DFT results

compound & symmetry & system & expt. & theory & remark & result \\
\hline
Mg$_2$ZnO$_3$ & #71 & - & - & PBE & - & lattice parameter along the a axis 3.031 Å; length of lattice vector b 4.276 Å; lattice parameter c 9.076 Å \\
Co$_3$Au & #221 & - & - & PBEsol & - & density of states N(E) averaged over approximately E$_F$ ± 0.4 eV 1.115 states/eV per atom; spin polarization ratio near the Fermi energy -74.80 %; Voigt–Reuss–Hill shear modulus 104.4 GPa; modulus of elasticity (Hill average) 268.6 GPa; Γ-point frequency of the computational cell's topmost phonon branch 236.5 cm-1; highest spin moment of any atom 1.717 μB \\
LaYO$_3$(11$\bar{2}$0) & #156 & 7.6 Å thin film & - & PBE0@PBE & - & electron affinity 0.78 eV \\
VMn(110) & #221 & 4.0 Å thin film & - & revPBE & doubtful & E$_{vac}$ − E$_F$ 4.46 eV \\
Cd4HgTeSe4 & Cm & - & - & r²SCAN & - & atomic volume 30.2 Å³ per atom \\
epsilon-GaTe & P-6m2 & sheet, 3 layers & GaTe (C2/m): ionisation energy 4.95 eV & rev-vdW-DF2 & - & ionization potential (IP) 4.93 eV \\
Cu$_3$Sn(0001) & #194 & 6.4 Å thin film & - & PBE & - & density of states N(E) averaged over approximately E$_F$ ± 0.2 eV 0.388 states/eV per atom \\
CsCNS(100) & #62 & 12.3 Å thin film & - & HSE06@PBE & - & ionization potential (IP) 6.28 eV \\
Ti$_2$SiGe(100) & #31 & 9.2 Å thin film & - & r²SCAN & - & theoretical E$_{gap}$ 0.00 eV \\
MgHgS$_2$(110) & #123 & 10.9 Å thin film & - & LDA & - & E$_{vac}$ − E$_F$ 5.31 eV \\
PdHfO$_3$ & #148 & - & - & PBE & - & atomic volume 12.9 Å³ per atom \\
Ge$_2$Sc$_2$S$_5$ & #164 & two-dimensional crystal, number of layers: 1 & - & PBE & - & ionization potential (IP) 6.05 eV \\
CdZnTe$_2$ & #156 & - & - & PET-OMAD-S (machine-learned potential) & - & atomic volume 31.1 Å³ per atom \\
TiP & P63/mmc & - & - & PBEsol & - & atomic volume 15.0 Å³ per atom \\
LaNbO$_4$(001) & #88 & 5.7 Å thin film & - & vdW-DF2 & - & surface energy 0.85 J/m^2 \\
AlBNP & R3m & - & - & B3LYP & - & theoretical widest gap in the density of states around E$_F$ 2.339 eV; theoretical electronic gap between occupied and empty levels 2.339 eV \\